Computed values

Within r²SCAN+rVV10, single-layer CuInP₂Se₆ with the CuInP₂S₆ structure (+1% isotropic in-plane strain, structural relaxation from a polar state, polarization directed upward) (remark: this method missed its lab check) is found to have a Δz of the mobile cation above the central plane of 1.304 Å.
Within GGA-PBEsol, single-layer CuAlP₂S₆ with the CuInP₂S₆ structure (upward-pointing dipole, relaxed from a polar starting structure) (remark: the same calculation in r2SCAN+rVV10 missed its lab check; another form is lower than the polar one) is found to have a Δz of the mobile cation above the central plane of 1.249 Å.